Computed values

r2SCAN predicts that a (011)-oriented surface of Ca2MgPt2 (Immm) (outermost layer Ca, subsurface Pt) has a surface energy σ of 1.03 J/m².